formula; space group; system; method; remark; result
amorphous Ni54Al36C10; -; melt-quenched; GGA-PBEsol; "some light atoms bonded to each other; not fully relaxed; a learned potential made the glass"; "typical C–C nearest-neighbor distance 3.04 Å; characteristic distance from C to its nearest Al neighbour 2.21 Å; characteristic distance from C to its nearest Ni neighbour 1.88 Å; typical Al–Al nearest-neighbor distance 2.69 Å; characteristic distance from Al to its nearest Ni neighbour 2.35 Å; typical Ni–Ni nearest-neighbor distance 2.45 Å"
reaction MoH2Cp2* → MoH2(Cp)* + (Cp)* on Mo(110) precovered with 11.4 NH per nm²; -; 1.75 nm² surface supercell; optB88-vdW//rev-vdW-DF2; "the same calculation in rev-vdW-DF2 missed its lab check on clean surfaces' barriers; the clean surface was searched harder than the layer; it binds differently on the clean surface"; change in transition-state energy from the clean surface, with both energies relative to the gas 5.11 eV
iridium monosilicide; Pnma, #62; interstitial Rh diffusion, c > a > b; r²SCAN; -; "net Bader charge of the Rh atom in the transition state -0.68 e; magnetic moment of Rh at the transition state 0 μ_B; relaxation volume at the saddle point 17.2 Å3; d_min(Rh-Si) at the TS 2.24 Å; d_min(Rh-Ir) at the TS 2.56 Å"
reaction SiH3CH3* → CH3* + SiH3* on Ni/Si-terminated NiSi(111) precovered with 1.9 dmap per nm²; -; 1.54 nm² cell, dmap: 1-dimethylamino-2-propoxide; harmonic transition-state theory on rev-vdW-DF2; "this method missed its lab check on clean surfaces' barriers; the layer has a lower arrangement that the search missed; a lower path, on which other bonds change too, may exist"; "log10 of the reverse reaction rate per site in s⁻¹ at unit coverages and 300 °C -12.4; log₁₀ of the reaction probability per gas-surface collision at 300 °C, without blocking by the layer -16.3"
near-interface N vacancy in SiO2/GaN(1-100); -; 0.5 Å into the GaN from interface 1, at a site bonded to 3 Ga + 1 Si, Fermi level at the VBM of GaN, against N2 molecules; r²SCAN; "one site in one model; not checked against measurements"; "E_f (q = -1) 6.33 eV; E_f (q = -2) 9.82 eV"
bare amorphous Al2O3; -; "Cl atom (bonded to Zr; 3.9 Å above the adsorbate-free surface's top heavy atom) of intact adsorbed ZrCl4, coverage 0.90 per nm²"; r2SCAN ΔSCF on r2SCAN+rVV10 geometries; "its lab check passed, but had no case like this; one small patch, and a learned potential made the glass; at best metastable, as a reacted form is lower"; Cl 2p3/2 binding energy (referenced to the vacuum level of the adsorbate-free surface, calibrated to one measured line) 204.11 eV
clean AlN(0001) with a 2×2 Al-adatom reconstruction; -; "reaction AlCl3(g) → AlCl2* + Cl* (dissociative adsorption; AlCl2 goes to the Al adatom and Cl to the Al rest atom) at an adatom and the nearest rest atom (bare Al and bare Al), surface cell area 1.00 nm²"; r2SCAN+rVV10; "this method missed its lab check on barriers; a barrierless path may exist; a lower path may exist; one fragment hasn't reached its own site; other bonds change too; the saddle may be that of another motion"; reverse barrier 0.71 eV
β-Si3N4(0001) with 6.0 NH2/nm² and 6.0 NH/nm²; -; "band of the skeletal bend at Ru bonded to six C and N (mixed with the skeletal bend at C bonded to O and Ru; skeletal bend at CH bonded to two C and Ru; one mode per cell) at the reacting site after the step Ru(chd)(CO)3 → Ru(chd)(CO)2* + CO (chd = 1,3-cyclohexadiene), 1.5 nm² supercell"; GGA-PBEsol; "such values missed their lab check in r2SCAN+rVV10; the product may have lower forms; less sure, as it couples to atoms that were held"; harmonic frequency 620 cm⁻¹
hydroxylated wurtzite ZnO(0001), with 5.6 bridging OH per nm²; -; "Ga atom (in C4H10Ga; bonded to 2 C, and to 2 O of the surface) of reacted GaEt3 (split into C4H10Ga (on O) and C2H5 (on Zn)), coverage 0.92 per nm²"; HSE06 ΔSCF on r2SCAN+rVV10 geometries; "not checked against measurements; the slab has an unscreened polarization field; other products may be lower"; gallium 2p3/2 core-level binding-energy shift relative to gas-phase TEG Ga bonded to 3 C -2.99 eV
elemental silicon; -; complex of Pt at a substitutional site and Ga at a substitutional site, charge 0, spin 1/2, about Cs symmetry, nucleus: Si with 3 Si at 2.34 to 2.36 Å and 1 Pt at 2.35 Å, 2.35 Å from the atom with the most spin; HSE; the isotropic part lacks core polarization; "isotropic HFCC of ²⁹Si -83.3 MHz; anisotropic HF interaction constant b for ²⁹Si (defined by A∥ = a + 2b) -25.7 MHz"
clean (100) surface of MgO; -; reaction Mg* + 2 HCl(g) + THF(g) → Mg vacancy holding 2 H + MgCl2(THF)(g) at a top Mg atom (originally bonded to 5 O), surface unit cell of 1.41 nm²; rev-vdW-DF2//r2SCAN+rVV10; not checked against measurements; ΔE_rxn per atom removed (overall reaction) -0.19 eV
rhombohedral LaAlO3; R-3c; Mg on Al's site next to Si on Al's site, in its lowest form at each charge; DD-r2SCAN; "rough, as the host's stress is far from linear; not checked against measurements"; "lowest principal value of the force dipole tensor at defect charge q = 0 (positive when it dilates the crystal) 2.3 eV; middle principal value of the elastic dipole tensor Pij at q = 0 (positive = expands the crystal) 2.4 eV; largest eigenvalue of the defect force-dipole tensor at charge 0 (positive when the defect expands the lattice) 3.4 eV"